Calculated properties

formula & space group & case & method & work function [eV] \\
\hline
L12 AlFe$_3$(1 1 1) surface & Pm$\bar{3}$m & 4.2 Å slab & r²SCAN+rVV10 & 4.9 \\